DFT results

Al2AsN (space group Cm) by DFT (r2SCAN) → minimum distance between any two atoms 1.886 Å
monoclinic Tl3AsSe2S (space group Cm, monoclinic) by DFT (r2SCAN) → minimum distance between any two atoms 2.241 Å
HfTi (space group Cm) by DFT-PBEsol → minimum distance between any two atoms 2.909 Å
monoclinic NiCuSe2S2 (space group P2/m, monoclinic) by DFT-PBEsol → minimum distance between any two atoms 2.104 Å
Li2TiO3 (space group C2/c) by DFT-PBEsol → minimum distance between any two atoms 1.949 Å
monoclinic In4N3Cl3 (space group Cm, monoclinic) by DFT-PBEsol → minimum distance between any two atoms 2.013 Å
monoclinic BaNi2As2 (space group C2/m, monoclinic) by DFT-PBE → minimum distance between any two atoms 2.355 Å
monoclinic Mo6C5 (space group C2/m, monoclinic) by DFT-PBEsol → minimum distance between any two atoms 2.001 Å